First-principles data

According to PBE, dipotassium telluride (K<sub>2</sub>Te) (space group Fm-3m) ((001)-plane biaxial strain: +2%) has an energy relative to the unstrained cell of 2.888 meV/atom and a mean in-plane stress, positive in tension of 0.496 GPa.